Ir2WTe6 in C2/c
functional: r2SCAN+rVV10
density: 9.28 g/cm³
energy above competing phases: 49 meV/atom
cohesive energy: 4.51 eV/atom

IrV2O7 in Pa-3, #205
functional: r2SCAN+rVV10
net moment: 0.10 μB/atom

AlSnF7 in Cmcm, #63
functional: r²SCAN
mass that the first step gives off as F2: 6.8 %

Ni2TiSiO6 in P-1, #2
functional: r2SCAN+U
volume: 10.0 Å³/atom

Ge3As2Se6(0001) surface in R-3m, #166
functional: r2SCAN+D4
surface energy: 0.13 J/m2

simple cubic tin
functional: r2SCAN+rVV10
calculated band gap: 0.00 eV
lab value: Sn (α (gray tin), Fd-3m): band gap 0.0 eV (zero-gap)

Ga3WN5 in P2_1, #4
functional: r²SCAN
energy of formation: -0.44 eV/atom

Fe3N3H2 in Cm, #8
functional: r²SCAN
energy of formation: -0.06 eV/atom

Li4Pm2TlIn in P4/mmm, #123
functional: r2SCAN+rVV10
energy of formation: -0.37 eV/atom

La2FeS4 in P2_1/m, #11
functional: HSE06+D3
net moment: 0.00 μB/atom

Fr2SrCdAt6 in P-3m1, (10-10) surface
functional: r2SCAN+rVV10
ionization energy: 5.36 eV

vanadium(V) oxide in C2/m, #12
functional: r2SCAN+rVV10
density: 3.80 g/cm³
cohesive energy: 5.80 eV/atom
lab value: V2O5 (Pmmn): cohesive energy 5.6292 eV per atom (0 K); V2O5 (shcherbinaite, Pmmn): density 3.36 g/cm³ (synthetic)

LaAl4Si3 in P-1, #2
functional: r²SCAN
energy of formation: -0.21 eV/atom

W10O3N15 in Cm, #8
functional: HSE
energy of formation: -0.59 eV/atom

BiMoO4 in C2/c, #15
functional: r2SCAN+rVV10
density: 7.71 g/cm³
energy above competing phases: 57 meV/atom
cohesive energy: 5.16 eV/atom
states at Fermi level: 0.24 per eV per atom

Ta3B in P4_2/n, #86
functional: r²SCAN
volume: 14.8 Å³/atom

MgPdV2O6 in C2/m, #12
functional: r2SCAN+U
density: 4.45 g/cm³
energy above competing phases: 89 meV/atom
states at Fermi level: 0.13 per eV per atom

Ti3Nb2Sb in C2/m
functional: r²SCAN
net moment: 0.00 μB/atom

ScCo2Si in Fm-3m, #225
functional: r²SCAN
bulk modulus: 163 GPa

YScZrO5 in P1, #1
functional: r²SCAN
net moment: 0.00 μB/atom

MgCr3Te6 in P-31m, #162
functional: r2SCAN with spin-orbit coupling, self-consistent
self-consistent anisotropy constant K in r2SCAN: 2.68 MJ/m³
self-consistent anisotropy energy per magnetic atom in r2SCAN: 1.422 meV

SrCa3Cr4O8 in P4/mmm, #123
functional: derived from the RPA on the spins' coupling (on r2SCAN+U's orbitals)
lead of the best antiparallel order over parallel spins by the RPA: 333 meV per magnetic atom

InWN3 in I-42d
functional: r²SCAN
calculated band gap: 1.92 eV

Ca5As8 in C2/m, #12
functional: r²SCAN
energy of formation: -0.99 eV/atom

Mn3Si in Pm-3n
functional: r²SCAN
remark: the magnetic order is undecided
net moment: 0.00 μB/atom

Ge5Si3O16 in C2, #5
functional: r²SCAN
net moment: 0.00 μB/atom

Si2Sb3 in P-3m1, #164
functional: r2SCAN+rVV10
net moment: 0.00 μB/atom

Mo2SiO5 in I4_1/amd, #141
functional: r²SCAN
density: 5.04 g/cm³
energy above competing phases: 118 meV/atom
cohesive energy: 5.97 eV/atom

HfMnSn2 in Cm, #8
functional: r²SCAN
density: 9.54 g/cm³
energy above competing phases: 63 meV/atom
cohesive energy: 4.19 eV/atom
states at Fermi level: 0.48 per eV per atom

Ba4CuInBi4 in P-1, #2
functional: r²SCAN
remark: without spin-orbit coupling
calculated band gap: 0.00 eV

TiTa15Fe32Al16 in Im-3m, #229
functional: r²SCAN
density: 10.27 g/cm³
energy above competing phases: 2 meV/atom
cohesive energy: 5.46 eV/atom
states at Fermi level: 0.16 per eV per atom

La2SbTe2 in Ibam, #72
functional: HSE
calculated band gap: 0.00 eV